First-principles data

rev-vdW-DF2 gives the Zn_Sn–V_S complex in free-standing monolayer 1T-SnS2 (remark: a lower bound, as the guest's own compounds aren't counted; not checked against measurements) an uncharged-defect formation energy (Sn-rich, μ_Zn from bulk hcp Zn) of 0.68 eV and an uncharged-defect formation energy (S-rich, μ_Zn from bulk hcp Zn) of 0.12 eV.
DFT-HSE06 predicts that substrate-free 1L h-BN with one adsorbed Cs atom (remark: the electrons may not be bound; lacks dispersion, which matters here; not checked against measurements) has a neutral-state formation energy with body-centred cubic cesium as the reference phase of 0.66 eV.